Simulation summary

Within LAK with a full core hole on r2SCAN geometries, an O atom (of a hydroxyl; neighbours In at 2.18 Å (which has 5 O), In at 2.20 Å (6 O); H at 0.970 Å; 0.97 Å from the defect) at interstitial H (charge +1; as a hydroxyl; nearest metals In at 2.6 Å, In at 2.6 Å, Ga at 2.8 Å, Zn at 3.4 Å and In at 3.5 Å) in InGaZnO₄ (amorphous, low density, 4.75 g/cm³) (1 eV broadening, energy scale calibrated to ZnO's measured peak) (remark: such values missed their lab check; a learned potential made the glass) is found to have an E_onset (O K-edge, σ = 0.25 Mb) of 532.99 eV, an E_centroid (O K-edge XAS, 528–548 eV) of 538.91 eV, a location of the 1st of 2 maxima in the O K-edge absorption cross-section of 535.0 eV and an O K-edge photoabsorption peak location (no. 2 of 2) of 539.7 eV.
B on Si's site next to P on Si's site in α-quartz SiO2 (P3221) (charge 0, C1 symmetry, local vibrational mode: the 3rd highest of 6, mainly a stretch of O-P) was studied in r²SCAN (remark: its lab check passed, but had no case like this), where its wave number within the harmonic approximation equals 1304 cm⁻¹, its harmonic vibrational frequency with the defect's ¹¹B replaced by ¹⁰B equals 1306 cm⁻¹ and its harmonic frequency ω with an O atom 1.46 Å away from the defect's P labeled as ¹⁸O instead of ¹⁶O equals 1272 cm⁻¹.
the surface reaction CH₃CHCH₂* → CH₃CHCH* + H* on the Si-terminated IrSi(011) surface (axes b < a < c) was studied in RPBE//rev-vdW-DF2 (remark: not checked against measurements), where its ΔE_rxn (species adsorbed separately) equals 0.18 eV.
The reaction C4H11OSi* → CH3* + C3H8OSi* at a full inhibitor layer of methoxytrimethylsilane (bound by SiMe3(OMe) → SiC4H11O* + ½ H2; 2.7 per nm²) on clean (110) surface of tungsten (1.48 nm² cell) was studied in rev-vdW-DF2//r2SCAN+rVV10 (remark: r2SCAN+rVV10 missed its lab check on layers' densities and losses; other bonds change too; some of the layer's molecules broke further as it was packed), where its kinetic barrier equals 1.06 eV.
an isolated neutral Fe–Ru atom pair (lowest electronic state found, relative to the separate atoms) was studied in scalar-relativistic MP2 (remark: not checked against measurements), where its pair potential V(r) at r = 0.7 Å equals 533.8 eV, its pair potential V(r) at r = 0.8 Å equals 297.2 eV, its pair potential V(r) at r = 0.9 Å equals 171.0 eV, its pair potential V(r) at r = 1.1 Å equals 56.19 eV and its pair potential V(r) at r = 1.2 Å equals 29.28 eV.
Mo on C's site in C (Fd-3m) (net spin 1 μB at charge +1 and 2 μB at charge 0) was studied in DD-r2SCAN, where its trap level Et − Ev (0/1+) equals 0.80 eV and its trap depth Ec − Et (0/1+) equals 4.79 eV.
A substitutional O impurity at the As site (O_As) in cubic AlAs (charge -1, O relaxed off the site, no free-carrier scattering, 1e20 defects/cm³) was studied in PBEsol (partly with r2SCAN force constants) + T-matrix and Boltzmann transport (remark: the same calculation in r2SCAN missed its lab check on dopants that give free carriers; the defect's scattering is probably a little low), where its phonon thermal conductivity at 300 K with defect-induced force-constant changes but no mass difference equals 25.9 W m⁻¹ K⁻¹.
the gas-phase dissociation n-Si4H10 → SiH3SiHSiH2SiH3 + H (parent molecule: tetrasilane) was studied in r2SCAN-D4//ωB97X-D3(BJ) (remark: not checked against measurements), where its dissociation energy at 0 K equals 3.45 eV.
Within a collision-limit estimate on r2SCAN-D4//PBE0-D3(BJ), the gas-phase reaction ZrCl2(NH2)2 → ZrCl2(NH2) + NH2 (remark: not checked against measurements) is found to have a log10 of the upper limit to the high-pressure-limit rate constant (s⁻¹) at 200 °C of -26.0, a log10 of the upper limit to the high-pressure-limit rate constant (s⁻¹) at 300 °C of -18.4 and a log10 of the upper limit to the high-pressure-limit rate constant (s⁻¹) at 400 °C of -13.1.
An H that isn't a hydroxyl's at an O vacancy holding one H (charge 0; with one electron trapped on metals) in non-crystalline In–Ga–Zn oxide with [In]:[Ga]:[Zn] = 3:1:2 was studied in r²SCAN (remark: not checked against measurements; a learned potential made the glass; such forms are almost never the stable ones; most sites may ionize in a larger cell), where its average isotropic ¹H HFCC for 4 sites equals 65 MHz, its isotropic part of the hydrogen-1 hyperfine tensor (lowest of 4 sites) equals 31 MHz, its isotropic ¹H HFCC (max. of 4 sites) equals 103 MHz and its spread (1 s.d.) of the isotropic hyperfine constant a_iso of ¹H among 4 sites equals 29 MHz.
the reaction Ru(hfac)2(CO)2* → Ru(CF3C(O)CC(CF3)O)(hfac)(CO)2* + H* on Ru(0001) (hfac: hexafluoroacetylacetonate) was studied in RPBE//rev-vdW-DF2 (remark: this method puts whole depositions too far uphill), where its ΔE_rxn (species adsorbed separately) equals -0.66 eV.
Within rev-vdW-DF2, 5-atom Co cluster on clean Si(100), p(2×2) asymmetric-dimer reconstruction (lowest form found, unreacted with the surface) (remark: the same calculation in r2SCAN+rVV10 missed its lab check; an atom lies within the surface; rests on an intact structure that is metastable against reacting with the surface; its magnetic state differs between methods) is found to have a binding energy per atom relative to isolated adatoms (positive = bound) of 0.31 eV, an energy per metal atom referenced to the bulk phase of the metal of 0.53 eV, a mean adsorption energy per atom relative to free atoms (positive = exothermic) of 4.64 eV and a fragmentation energy into adsorbed clusters of 3 and 2 atoms of 1.86 eV.